First-principles data

With r²SCAN, we obtain for cubic WIrNi4 (F-43m) (-1.5% equibiaxial strain in (001)) a volume of 11 Å3/atom.

Calculations on orthorhombic ScY2Ga2N5 (Imm2) with GGA-PBEsol yield a volume of 14 Å3/atom.

With r²SCAN, we obtain for Sn4Hg2S3Te3 (Pm) an electron effective mass of 0.18 m₀.

With AM05, we obtain for orthorhombic Pt3GeS4 (Pmm2) (remark: doubtful: it includes the strain energy of another functional's geometry) a ΔHf of 0.0 eV/atom.